Simulation summary

Crystal & Space group & System & Theory & Result \\
\hline
ZrPtSe$_3$Te & P3m1 & Sb on the Te site (SbTe), 1 in 4 & PBE+D3(BJ) & density of states N(E) averaged over approximately E$_F$ ± 0.4 eV 0.374 states/eV per atom \\
ReW$_{2}$NbS$_{8}$ & Pmm2, No. 25 & - & LDA+SOC & density of states N(E) averaged over approximately E$_F$ ± 0.4 eV 0.369 states/eV per atom \\
Ge3Si2C & P3m1 & neutral C vacancy, 24-atom cell & LDA & density of states N(E) averaged over approximately E$_F$ ± 0.4 eV 0.214 states/eV per atom \\
Cu$_6$AlSn & Pmm2 & neutral Cu vacancy defect (VCu) (site 1 of 4), 32-atom cell & PBEsol & density of states N(E) averaged over approximately E$_F$ ± 0.4 eV 0.304 states/eV per atom \\
PtMoO$_4$ & Cmmm & neutral Mo antisite on the Pt site (MoPt), 24-atom cell & PBEsol & density of states N(E) averaged over approximately E$_F$ ± 0.4 eV 0.495 states/eV per atom \\
Ta$_3$Ge$_2$Si$_4$ & C222 & - & rSCAN & density of states N(E) averaged over approximately E$_F$ ± 0.4 eV 0.287 states/eV per atom \\
MoNb$_{3}$CN$_{2}$ & I4mm, tetragonal & neutral nitrogen on the carbon site, 35 atoms per supercell & LAK & density of states N(E) averaged over approximately E$_F$ ± 0.4 eV 0.418 states/eV per atom \\
Mo$_3$IrCuAl$_3$ & P3m1 & neutral Ir self-interstitial (Ir$_\text{i}$), 32-atom cell & PBEsol & density of states N(E) averaged over approximately E$_F$ ± 0.4 eV 0.599 states/eV per atom \\
Sr2TiTaO6 & P4/mmm & - & rSCAN & density of states N(E) averaged over approximately E$_F$ ± 0.4 eV 0.220 states/eV per atom \\
half-Heusler AuMnSn & - & neutral Sn antisite on the Mn site (SnMn), 24-atom cell & PBE & density of states N(E) averaged over approximately E$_F$ ± 0.4 eV 0.328 states/eV per atom; DOS spin polarization near E$_F$ 10.87 %; total spin moment per cell 29.05 Bohr magnetons; largest single-site spin moment (m$_{max}$) 4.032 Bohr magnetons \\
TiTa$_3$Al$_2$C$_2$ & P3m1 & Ge on the C site (GeC) (next to 6 Ta), 1 in 8 & LDA & density of states N(E) averaged over approximately E$_F$ ± 0.4 eV 0.379 states/eV per atom \\
CoNiO$_2$ & R-3m & Cl on the O site (ClO), 1 in 14 & PBE & density of states N(E) averaged over approximately E$_F$ ± 0.4 eV 0.576 states/eV per atom; DOS spin polarization near E$_F$ -67.72 %; total spin moment per cell 6.086 Bohr magnetons; largest single-site spin moment (m$_{max}$) 2.309 Bohr magnetons \\